DFT results

compound & symmetry & method & interband ε2 at 0.5 eV & interband ε2 at 0.75 eV & interband ε2 at 1 eV & interband ε2 at 1.25 eV & interband ε2 at 1.5 eV & interband ε2 at 2 eV \\
\hline
V7Sn & No. 139 & r²SCAN & 61 & 46 & 45 & 42 & 33 & 22 \\
Zr2Cu2GeSiP2 & No. 115 & r²SCAN & 41 & 35 & 28 & 21 & 20 & 20 \\